Compound; Space group; Method; Remark; Result
TiN(110) (rock salt type) covered by Os(0001); -; r2SCAN+rVV10; -; "reversible work per unit area to separate the interface into two free surfaces 4.16 J/m^2; work of adhesion (capped at twice the metal surface energy) 4.16 J/m^2; θc 81.8 degrees; interlayer distance at the interface 2.11 Å"
zinc indium tin oxide (ZnIn2SnO6); R3; r2SCAN meta-GGA; -; bulk modulus B 166 GPa
Sr-terminated SrHfO3(010) (orthorhombic perovskite type) covered by Pd(111); -; r2SCAN+rVV10; this method failed a lab check: a work of adhesion's change between two substrates; "reversible work per unit area to separate the interface into two free surfaces 1.16 J/m^2; work of adhesion (capped at twice the metal surface energy) 1.16 J/m^2; θc 113 degrees"
AlAs/AlAs0.8125Sb0.1875 on AlAs(001); -; HSE06 + SOC; -; "conduction band lineup (second layer measured from the first layer) -0.0194 eV; valence band lineup (first layer measured from the second layer) -0.410 eV; computed band gap of the first layer 1.99 eV; computed band gap of the second layer 1.56 eV"
AlAs(110) (F-43m)/ZnF2(100) (P4_2/mnm); -; r2SCAN+rVV10 with HSE06 band edges; -; "valence band lineup (film measured from the substrate) 4.86 eV; conduction band lineup (film measured from the substrate) 0.689 eV"
TlAlF4(001) (P4/mmm) covered by Ti2AlC(0001) (P6_3/mmc); -; r2SCAN+rVV10 with HSE06 band edges; this method failed a lab check: a barrier's change between two metals on one substrate; "n-SBH 1.99 eV; p-SBH 3.27 eV"
Ba2ZnSb2(110) (Ibam)/CuInSe2(101) (I-42d); -; r2SCAN+rVV10 with HSE06 band edges; -; "valence band lineup (film measured from the substrate) 0.198 eV; conduction band lineup (film measured from the substrate) 0.0712 eV"
InAs0.875P0.125/InAs0.3125P0.6875 on InAs0.375P0.625(001); -; HSE06 + SOC; -; "conduction band lineup (second layer measured from the first layer) 0.260 eV; valence band lineup (first layer measured from the second layer) 0.293 eV; computed band gap of the first layer 0.438 eV; computed band gap of the second layer 0.991 eV"